Simulation summary

Crystal	System	Method	Remark	Transition level above valence band of 4H-SiC (+1/0) [eV]	Transition level above valence band of 4H-SiC (0/-1) [eV]
H_i near SiO₂/4H-SiC on the polar (0001) and (0001̄) faces (model 3)	depth 1.4 Å in the amorphous SiO₂ from interface 1 with the Si-face (0001) 4H-SiC, bonds to 1 C when charged +1, to 1 C when charged -1	r²SCAN	one site in one model; its rebonding leaves an atom further out short of a bond; the same calculation in HSE06 missed its lab check	1.28	2.29